1. GeSi₁₃ (Cm, #8), -1.6% [010] uniaxial strain: GFN1-xTB (tight binding) (remark: doubtful: the gap is so narrow that the bands may be inverted) hole mass (harmonic mean over directions) 0.288 m_e
2. MnS₆Y₂Zr (R3, #146), -1.6% biaxial strain parallel to (101̄0): PBEsol volume 21.7 Å³ per atom
3. CdGe₃Se₂Te₂ (R3m, #160): r²SCAN density 5.993 g/cm³, mean distance to the nearest neighbour 2.762 Å, lattice constant a 4.132 Å, lattice constant c 41.79 Å, mean distance from the Ge site to its 6 nearest neighbours 2.962 Å
4. Fe2NiB (I-4), +4.5% uniaxial strain along [100]: r²SCAN (remark: doubtful: the cells may differ in a second way, such as a distortion that only some of them made, so their differences needn't come from the stated change) lattice constant c 4.225 Å, density 7.781 g/cm³, mean distance to the nearest neighbour 2.119 Å, shortest distance from Ni to its first shell of neighbours 2.066 Å, longest distance from Ni to its first shell of neighbours 2.742 Å, mean transverse strain -2.080 %
5. Hf₄SSe₉Sn (Cm, #8): r2SCAN+D3(BJ) formation energy -1.34 eV per atom
6. BiCsKLaS₄ (P2/m, #10): PBEsol+D3(BJ) (remark: doubtful: it includes the strain energy of another functional's geometry) formation energy -1.55 eV per atom
7. Al₂As₆GaIn₃ (Cm, #8), +2.4% biaxial strain parallel to (001): SevenNet-l3i5 (machine-learned potential) energy relative to the unstrained cell 8.393 meV/atom, mean in-plane stress, positive in tension 2.079 GPa
8. Bi₂Cs₂SSc₂ (I4/mmm, #139): PET-MAD-S 1.6 (machine-learned potential) bulk modulus 20 GPa
9. F₆WY (Fm3̄m, #225): WC density of states within about 0.2 eV of the Fermi level 1.595 states/eV per atom
10. Ca2MgO3 (P-3m1): LDA (remark: doubtful: it includes the strain energy of another functional's geometry) formation energy -3.16 eV per atom
11. NiRhTi₄ (P4/mmm, #123), -2% biaxial strain parallel to (001): PET-OMAD-S (machine-learned potential) volume 14.3 Å³ per atom
12. CuMg₅Rh (P4/mmm, #123), with the lattice vectors of Mg₅RhAg: PET-OMAD-S (machine-learned potential) elastic constant C44 32.72 GPa, Poisson's ratio (Hill average) 0.292, longitudinal speed of sound in a polycrystal 4.732 km/s, transverse speed of sound in a polycrystal 2.563 km/s, elastic Debye temperature 316.9 K
13. GaHg₂Pt₂ (C2/c, #15): PET-OMat-S (machine-learned potential) lowest optical phonon at the zone centre (negative if imaginary) 32.49 cm⁻¹
14. PbRu2S6 (P-31m): LDA (remark: doubtful: it includes the strain energy of another functional's geometry) formation energy -0.45 eV per atom
15. Cd₅CuO₆ (P31m, #157): SevenNet-l3i5 (machine-learned potential) volume 16.2 Å³ per atom
16. Se₃TeVW (C2/m, #12): r2SCAN+rVV10 formation energy -0.47 eV per atom
17. NbCr3C4 (Pm-3m), -2% biaxial strain in the (001) plane: PET-OMat-S (machine-learned potential) energy relative to the unstrained cell 11.15 meV/atom, mean in-plane stress, positive in tension -10.13 GPa
18. Mg3ZnSTeSe2 (Amm2): r²SCAN shear modulus (Hill average) 19.10 GPa, Young's modulus (Hill average) 50.77 GPa, Poisson's ratio (Hill average) 0.329, longitudinal speed of sound in a polycrystal 4.549 km/s, transverse speed of sound in a polycrystal 2.296 km/s
19. Ga₄S₂SeTe, two-dimensional (2D) nanosheet, uniaxial strain εxx = +1.5%, x ∥ shortest lattice vector: LDA computed band gap 1.56 eV
20. Ba₂HfSb₄Zr (P2/m, #10): PBEsol formation energy -0.79 eV per atom
21. LaLiPd (P6̄2m, #189), with the lattice vectors of MgLaPd: r²SCAN mean distance to the nearest neighbour 2.933 Å, mean distance from the Li site to its 12 nearest neighbours 3.204 Å
22. CaNO₂Ta (P4mm, #99): PBEsol (remark: without LO-TO splitting) highest zone-center phonon frequency 776 cm⁻¹
23. CoCu₈ (I4/mmm, #139): r²SCAN density of states within about 0.2 eV of the Fermi level 0.328 states/eV per atom, spin polarisation near the Fermi level -9.98 %, largest spin moment on one atom 1.812 μB
24. CuSiY (P6₃/mmc, #194): r²SCAN density of states within about 0.2 eV of the Fermi level 0.430 states/eV per atom, shear modulus (Hill average) 59.88 GPa, Young's modulus (Hill average) 150.0 GPa, elastic constant C11 216.6 GPa, elastic constant C12 52.89 GPa, elastic constant C13 74.14 GPa